Simulation summary

ferroelectric o-phase (Pca21) ZrO2 (001) layer between two grounded O-terminated RuO2 (100) contacts, 8 cation planes thick, rutile RuO2 strained to fit the film, abrupt single-domain model, polarization counted from cubic fluorite, polarized from bottom to top, with one O moved from the film's outermost layer into the electrode at the bottom interface, one per 80 Å², neutral cell, planes counted from the interface that the polarization points away from by r2SCAN+rVV10 (remark: not checked against measurements; an electrode reconstructed; the film's middle turned into the tetragonal phase) => layer-resolved defect-induced band shift vs. E_F (cation layer 7) -0.43 eV, layer-resolved defect-induced band shift vs. E_F (cation layer 8) -0.25 eV
amorphous SiO2 with a surface OH density of 4.1 nm⁻², band of the rock of CH3 bonded to Si (mixed with the antisymmetric Si-C stretch of CH3 bonded to Si; the lower in wavenumber of 2 such; one mode per cell) at the reacting site after the step O-H* + SiMe3(OEt) → O-SiMe2(OEt)* + CH4, 1.5 nm² cell by DFT-PBEsol (remark: not checked against measurements; one small patch, and a learned potential made the glass; the product may have lower forms; rough, from few k-points) => in-plane infrared intensity I_x + I_y per cell 39 km/mol
amorphous HfO2 bearing 6.7 fluorine atoms per square nanometer, F atom (bonded to Xe) of intact adsorbed XeF2, coverage 0.84 per nm² by PBEsol ΔSCF on r2SCAN+rVV10 geometries (remark: not checked against measurements; one small patch, and a learned potential made the glass; the surface is metastable, as it has a lower form; at best metastable, as a reacted form is lower; less sure, as electrons probably drifted into a level that the hole pulls down) => F 1s binding energy minus that of F bonded to Xe in gaseous XeF2 -0.72 eV
bixbyite indium sesquioxide (#206), complex of a H interstitial defect and interstitial O, net spin 0 μB at charge +1 and 1 μB at charge 0, in a metastable form at charge +1 by HISS (remark: a lower electronic state was found; one charge is never the lowest (negative U); one vibration describes it poorly; from an extrapolated curve; such values missed their lab check) => Huang-Rhys parameter for charge state 0, from the relaxed geometry of charge state +1 130
Ge(100)-(2×1), with one H on each dimer atom, etch step (*Ge)2GeBr2 + Br2(g) → (*Ge)GeBr3 + *GeBr (Br2 breaking the Ge-Ge back bond; once the site has reacted with 1 HBr), 1.28 nm² cell by r2SCAN+rVV10 (remark: its k-points omit Γ, so the gap may be too wide) => vacuum-referenced highest occupied eigenvalue of the slab prior to the step -5.22 eV, position of the slab's lowest empty level prior to reaction, with the vacuum level set to zero -3.74 eV, E_HOMO − E_vac of the slab (after the step, any gaseous product desorbed) -5.70 eV, lowest unoccupied eigenvalue of the reacted slab, referenced to the vacuum level, with no gas-phase products present -4.59 eV
amorphous Ga-Zn oxide (Ga:Zn = 1:2), Zn atom (bonded to 5 O; 3.62 Å from the defect) at an O vacancy holding one H (charge -1; as H on metal; the missing O was bonded to 1 Ga and 3 Zn; nearest metals Ga at 1.7 Å, Zn at 1.9 Å, Zn at 2.1 Å, Zn at 2.3 Å and Ga at 3.5 Å) by DFT (r2SCAN) (remark: not checked against measurements; a learned potential made the glass; metals trap two of the electrons, and in HSE06 such forms are almost never as stable as charge +1; without the cell's charged background, about 0.2 eV higher per unit of positive charge; with the core hole its sign may differ) => initial-state contribution to the Zn 1s binding energy shift from the average over Zn atoms in the defect-free film -0.13 eV, initial-state Zn 1s core-level binding energy shift relative to the same atom in the defect-free structure 0.03 eV
the reaction C2H5* → CH3CH* + H* on Rh(100) by rev-vdW-DF2 (remark: this method missed its lab check) => forward barrier E_a,fwd, referenced to the adsorbed reactant 0.26 eV
monoclinic zirconium oxide (#14), Au atom occupying a Zr lattice site, charge +2, spin 1/2, about C1 symmetry, nucleus: O with 1 Au at 2.04 Å and 3 Zr at 2.19 to 2.42 Å, 2.71 Å from the atom with the most spin by PBEsol on HSE06 geometries => ¹⁷O A_iso -1.96 MHz, ¹⁷O anisotropic HFCC A_aniso (A∥ = A_iso + 2A_aniso) -5.09 MHz, quadrupolar coupling constant χ of oxygen-17 -7.58 MHz, Voronoi spin population of the atom 0.030 electrons
reaction Ru(cymene)(chd)* + O* → Ru(cymene)* + cyclo[CH(O)CH2CH2CHCHCH]* on Ru(0001) precovered with 7.5 O per nm², 1.59 nm² cell, chd: 1,3-cyclohexadiene, cymene: p-cymene by harmonic transition-state theory on RPBE//rev-vdW-DF2 (remark: includes a transfer of charge that depends on the cell, and is probably overstated; the path may rise further; only an estimate, as no saddle converged; may be too fast, as any rise to the separated fragments isn't counted) => common logarithm of the rate constant of the forward reaction in s⁻¹ per site, at 200 °C and unit coverages -5.3, common logarithm of the rate constant of the forward reaction in s⁻¹ per site, at 300 °C and unit coverages -2.1, common logarithm of the rate constant of the forward reaction in s⁻¹ per site, at 400 °C and unit coverages 0.2
corundum (aluminium oxide), Sn atom occupying an Al lattice site, net spin 0 μB at charge +1 and 1 μB at charge 0 by HISS (remark: one charge is never the lowest (negative U); such values missed their lab check) => 0 K emission peak width (FWHM) for capture of a VBM hole by the 0 charge state 0.77 eV
gaseous GaMe2(NiPr2), name: (diisopropylamido)dimethylgallium by G0W0@ωB97X-D3(BJ)//ωB97X-D3(BJ) (remark: not checked against measurements) => E_B of occupied level 2 (numbered from the HOMO, degenerate levels grouped) 9.8 eV, E_B of occupied level 3 (numbered from the HOMO, degenerate levels grouped) 10.2 eV, E_B of occupied level 4 (numbered from the HOMO, degenerate levels grouped) 11.6 eV, E_B of occupied level 5 (numbered from the HOMO, degenerate levels grouped) 12.0 eV, E_B of occupied level 6 (numbered from the HOMO, degenerate levels grouped) 12.5 eV, E_B of occupied level 7 (numbered from the HOMO, degenerate levels grouped) 13.5 eV
3C-silicon carbide (#216), complex of a B atom occupying a Si lattice site and a Si-site vacancy, in its lowest form at each charge by DD-r2SCAN (remark: the spin is unsure; not checked against measurements) => minimum principal component of the elastic dipole tensor, charge state -1, Fermi level at the valence band maximum (positive for expansion) -5.5 eV, intermediate principal value of the elastic dipole tensor (positive = expansive) for charge state -1, Fermi level at the VBM -3.0 eV, highest elastic dipole principal value for the defect with charge -1, Fermi level at the top of the valence band (expansion positive) -2.8 eV
Al4Sb3As (#215), Mg atom occupying an Al lattice site, an ordered alloy by DD-RSH-CAM (remark: this method missed its lab check) => max. stable charge state q 0.00 e, lowest charge state that is stable -1 e
the gas-phase protolysis SiH2Cl2 + CH3SH → SiHCl2SCH3 + H2 by ωB97X-D3(BJ) => distance between the Si and H atoms of the reacting bond in the first reactant 1.47 Å, Mayer bond order of the reacting Si-H bond in the first reactant 0.94, Si Hirshfeld charge (first reactant) 0.35 e, R_H–S (reacting bond in reactant 2) 1.34 Å, Mayer bond order (MBO) of the reactive H–S bond in the second reactant 0.98
amorphous In-Ga-Zn oxide (In:Ga:Zn = 1:2:1), In atom (neighbours O at 2.05, 2.18, 2.20, 2.21, 2.21 and 2.49 Å; nearest metal Ga at 3.11 Å; 4.61 Å from the defect) at an O vacancy (charge +1; the missing O was bonded to 3 Ga; nearest metals Ga at 1.8 Å, Ga at 1.9 Å, Ga at 2.2 Å, Zn at 2.8 Å and Ga at 3.5 Å) by DFT (r2SCAN) (remark: not checked against measurements; a learned potential made the glass; this method's Ga and In couplings were 30 to 70% too small in two measured radicals; the isotropic part lacks core polarization; this form is never the stable one in HSE06) => isotropic part of the ¹¹⁵In hyperfine tensor 52.4 MHz, principal hyperfine parameter A_ii of ¹¹⁵In (smallest in magnitude) 51.5 MHz, middle eigenvalue of the In-115 hyperfine matrix (ordered by magnitude) 51.8 MHz, largest-magnitude principal value of the ¹¹⁵In hyperfine tensor 53.8 MHz
isomerization of the cyclic adsorbate cyclo[C(CH2CH3)(O)CHCCCH]* to ring-opened CH3CH2C(O)CHCCCH* on Ir(100) by RPBE//rev-vdW-DF2 => forward barrier E_a,fwd, referenced to the adsorbed reactant 0.84 eV